First-principles data

C9H8N2O in P2_1, #4 by r2SCAN + spin-orbit coupling → r2SCAN gap with the coupling 2.75 eV
Al1 Bi1 Ca2 O6 in P2_1/c, #14 by r2SCAN + spin-orbit coupling → r2SCAN gap with the coupling 2.34 eV